r2SCAN predicts that tetragonal AsSiTa (P4/nmm, No. 129) has a density ρ of 9.77 g/cm3, an energy above the convex hull of competing phases of -48 meV/atom, a cohesive energy (E_coh) of 5.71 eV/atom and a N(EF) of 0.24 per eV per atom. r2SCAN predicts that rhombohedral sodium barium strontium nitride Na3BaSrN (R3m, No. 160) has a density ρ of 2.39 g/cm3, an energy above the convex hull of competing phases of 8 meV/atom, a cohesive energy (E_coh) of 2.29 eV/atom and a N(EF) of 0.43 per eV per atom. r2SCAN predicts that NaVMoO6 (P1) has a density ρ of 4.00 g/cm3, an energy above the convex hull of competing phases of 58 meV/atom and a cohesive energy (E_coh) of 5.42 eV/atom. r²SCAN+rVV10 gives orthorhombic cesium magnesium hydride Cs2MgH4 (Pnma, No. 62) a density ρ of 2.86 g/cm3 and a cohesive energy (E_coh) of 2.13 eV/atom.